Experimentally, ZnO (phase not stated) has a band gap of 3.2 eV (probably optical gap). LDA predicts that ZnO (P42/mnm, No. 136) has a calculated Eg of 0.77 eV. r²SCAN gives Hf3SiNb2N6 (P-3m1, No. 164) a calculated Eg of 0.00 eV.